Simulation summary

Task: estimate the r²SCAN-D4//ωB97X-D3(BJ) result for the gas-phase reaction NH3 + Si(OH)(OSiH3)3 → H2O + Si(NH2)(OSiH3)3 (second reactant: a molecular model of a lone silanol; surface modeled: silica) (remark: not checked against measurements).
Answer: reaction enthalpy at 298 K 45.5 kJ/mol